crystal	symmetry	system	functional	remark	result
PbSnO₃	No. 140	(001) biaxial strain, ε = +1.5%	PET-MAD-S 1.6 (machine-learned potential)	-	strain energy 4.730 meV per atom; direction-averaged in-plane stress σip (positive for tension) 3.650 GPa
Sc₅GeTe₄	No. 87	applied [100]–[001] shear of +1.5%	PET-MAD-S 1.6 (machine-learned potential)	-	strain energy 0.462 meV per atom; τ_shear 0.389 GPa
Sr₂RhCoSi₂	No. 115	(001) biaxial strain, ε = +2.4%	PET-OMat-S (machine-learned potential)	-	strain energy 3.224 meV per atom; direction-averaged in-plane stress σip (positive for tension) 2.461 GPa
W₂CrSe₄Te₂	No. 156	(0001) biaxial strain, ε = +1.5%	rev-vdW-DF2	-	strain energy 5.762 meV per atom; direction-averaged in-plane stress σip (positive for tension) 2.735 GPa
TiFe₃Al₂	No. 123	-3.6% biaxial strain in (001), no Poisson relaxation	PET-OMat-S (machine-learned potential)	-	strain energy 40.10 meV per atom; direction-averaged in-plane stress σip (positive for tension) -16.03 GPa
Ga₂AlN₂P	No. 44	(010) biaxial strain, ε = +0.5%	PET-MAD-S 1.6 (machine-learned potential)	-	strain energy 0.587 meV per atom; direction-averaged in-plane stress σip (positive for tension) 1.407 GPa
ZnGa₃	No. 123	+1.5% strain applied along the [110] axis	MACE-MPA-0 (machine-learned potential)	doubtful: it relaxed to a cell whose proportions differ from the given one's by over 8%	strain energy 0.203 meV per atom; applied uniaxial stress (σ > 0 for tension) 0.227 GPa
Sb8S9	R-3m	-0.8% uniaxial strain along [1-100]	optPBE-vdW	-	strain energy 0.334 meV per atom; applied uniaxial stress (σ > 0 for tension) -0.496 GPa
15R-ZnS	R3m	+1.5% uniaxial strain along [0001]	PET-OMat-S (machine-learned potential)	-	strain energy 1.680 meV per atom; applied uniaxial stress (σ > 0 for tension) 1.768 GPa
Au₂InGa₂	No. 194	uniaxial strain ∥ [0001]: +3%, transverse dimensions constant	CHGNet 0.3.0 (machine-learned potential)	-	strain energy 3.410 meV per atom; applied uniaxial stress (σ > 0 for tension) 1.510 GPa
Al₅Sb₃Te₃	No. 25	(001) biaxial strain, ε = +1%	PET-OMat-S+D3(BJ) (machine-learned potential)	-	strain energy 1.242 meV per atom; direction-averaged in-plane stress σip (positive for tension) 0.645 GPa
SrCaMgPAs	No. 36	(100) biaxial strain, ε = +1.2%	r2SCAN meta-GGA	-	strain energy 1.902 meV per atom; direction-averaged in-plane stress σip (positive for tension) 1.033 GPa
Y₃CuSe₆	No. 2	+2% strain applied along the [001] axis	HISS	-	strain energy 2.167 meV per atom; applied uniaxial stress (σ > 0 for tension) 1.361 GPa
brownmillerite Ba₂In₂O₅	-	-2% strain applied along the [010] axis	SevenNet-0+D3(BJ) (machine-learned potential)	-	strain energy 1.911 meV per atom; applied uniaxial stress (σ > 0 for tension) -1.738 GPa
In₂B₂Al₃As₇	No. 160	(0001) biaxial strain, ε = -2%	r2SCAN meta-GGA	-	strain energy 8.740 meV per atom; direction-averaged in-plane stress σip (positive for tension) -3.267 GPa
TeAs₂	No. 164	-0.75% strain applied along the [11̄00] axis	MACE-MPA-0+D3(BJ) (machine-learned potential)	-	strain energy 0.209 meV per atom; applied uniaxial stress (σ > 0 for tension) -0.362 GPa